thermal ALD of Rh on Rh(211) from [RhCl(CO)2]2, then O2, then H2, doses: 10 Pa for 2 s then 100 Pa for 10 s then 100 Pa for 10 s, with 5 s purges | a mean-field microkinetic model on r2SCAN+rVV10//rev-vdW-DF2 (worse than guessing on published processes) (remark: this model missed its lab check; every site acts as a step edge in the model; the model has no sink for the precursor's carbon, so any that stays limits growth; the slab's lower magnetic state isn't used; self-limited growth) | net Rh growth per cycle at 200 °C: 4.5 atoms/nm²